Task: estimate the r2SCAN on HSE06 geometries result for Ni on C's site in C in Fd-3m (charge 0, spin 1, about C3v symmetry, nucleus: Ni with 4 C at 1.76 to 1.77 Å, part of the defect and with the most spin) (remark: transition-metal guests' couplings missed their lab check; much of the isotropic part may be the PAW potential's error; the orbital term is left out, and may be large).
Answer: isotropic ⁶¹Ni hyperfine interaction 21.3 MHz